Calculated properties

## GeSeTe in P2₁/m, #11
r²SCAN results
remark: doubtful: it includes the strain energy of another functional's geometry
enthalpy of formation: -0.09 eV atom⁻¹

## B₃AlNAsP₂ in Pm, #6
SCAN results
remark: doubtful: it includes the strain energy of another functional's geometry
enthalpy of formation: -0.40 eV atom⁻¹